Within MVS, Ga2S2BrI [Pmm2] (remark: doubtful) is found to have a hole conductivity effective mass (directional harmonic mean) of 0.508 mₑ.
Zn2AlPN4 [I-4] was studied in TASK, where its hole conductivity effective mass (directional harmonic mean) equals 1.165 mₑ.